First-principles data

Crystal, Space group, Case, experiment, Functional, Remark, Result
AgCu2Se2, "P2_1/c, monoclinic", -, -, r2SCAN+rVV10, -, net magnetic moment 0.0 μB per atom
In12P10S3, "R3, rhombohedral", (13-44)-oriented surface, -, r2SCAN+rVV10, -, surface energy 0.8 J/m²
ThC, P63/mmc, -, "ThC (Fm-3m): cohesive energy = 1435 kJ/mol (heats of formation); ThC (NaCl type, Fm-3m): density = 10.67 g/cm³ (X-ray density)", r2SCAN, -, density 10.86 g/cm³; energy above competing phases 74 meV/atom; cohesive energy 7.11 eV/atom; states at Fermi level 0.47 per eV per atom
ZnMoN2, "R3m, rhombohedral", -, -, r2SCAN, -, shear modulus 121 GPa; Young's modulus 313 GPa
C10H8, P21/c, -, -, r2SCAN+rVV10, -, density 1.30 g/cm³; energy above competing phases 138 meV/atom; cohesive energy 5.33 eV/atom
lithium chloride, "P6_3mc, hexagonal", -, LiCl (Fm-3m): formation enthalpy = -408 kJ/mol (298 K), r2SCAN, -, formation energy -2.1 eV per atom
Ba2Hg6ScCr3Os4O24, "R-3, rhombohedral", (10-11)-oriented surface, -, r2SCAN+rVV10, may be polar, surface energy 1.2 J/m²
FePt2Cu, "I4/mmm, tetragonal", -, -, r2SCAN, -, energy given off on taking up solid S 0.76 eV per S atom; mass that the first step takes up as S 25.2 %
BiInWSe5, "P3, trigonal", -, -, r2SCAN+rVV10, -, formation energy -0.5 eV per atom
Zn2CoMnO4, Pc, -, -, r2SCAN+U, -, gain of a spin spiral over the lowest collinear order 0.6 meV per magnetic atom
BaFeSn, "Pmma, orthorhombic", -, -, r2SCAN, -, formation energy -0.5 eV per atom
Cu3Fe3Sc5CrO15, "P31m, trigonal", -, -, r2SCAN+U+rVV10, -, "gain of the lowest order found, collinear or not, over the try's own 11.3 meV per magnetic atom; gain of a non-collinear order with the crystal held 14.1 meV per magnetic atom; gain of a non-collinear order over the lowest collinear one 11.2 meV per magnetic atom; gain of a non-coplanar order over the lowest flat or collinear one 0.0 meV per magnetic atom; lead of the lowest order, collinear or not, over parallel spins 201 meV per magnetic atom"
Pd2SnF12, "R-3, rhombohedral", (0001)-oriented surface, -, r2SCAN, -, surface energy 0.0 J/m²
NaSrMgBiTe, "P4/nmm, tetragonal", -, -, vdW-DF3-opt2, -, formation energy -1.0 eV per atom
ordered Cs0.25K0.5Li0.25Ge0.5Si0.5, "Pnma, orthorhombic", -, -, HSE06, -, computed least direct gap 1.95 eV; computed band gap with spin-orbit coupling 1.94 eV
Pt3Se2, "Pnnm, orthorhombic", -, -, r2SCAN+rVV10, -, density 13.49 g/cm³; energy above competing phases 20 meV/atom; cohesive energy 5.06 eV/atom; states at Fermi level 0.34 per eV per atom
Na2RaSiO4, I-42m, -, -, r2SCAN, the crystal is unstable, energy given off in reacting with ice 1.02 eV per molecule
Sc2CBr2, P-3m1, -, -, r2SCAN, -, formation energy -1.5 eV per atom
Al2GeSiTe6, Cm, -, -, r2SCAN+rVV10, -, formation energy -0.3 eV per atom
CsZr3F13, "P-3m1, trigonal", -, -, r2SCAN+rVV10, -, density 4.19 g/cm³; cohesive energy 5.75 eV/atom
Gd2MgO4, "Cmce, orthorhombic", -, -, r2SCAN, -, formation energy -3.3 eV per atom
Ag4MoO4, "P2_1/c, monoclinic", spin-restricted, -, r2SCAN, -, volume 15 Å³ per atom
YAl3N4, I-42m, -, -, r2SCAN, -, density 3.89 g/cm³; energy above competing phases 237 meV/atom; cohesive energy 5.73 eV/atom
Al2GeO5, "Cmcm, orthorhombic", -, -, r2SCAN, -, computed band gap 4.9 eV